Q: What does DFT-r2SCAN give for Na2Li9MgGeV11O36 in P1, No. 1?
A: The ΔH_f is -2.50 eV per atom.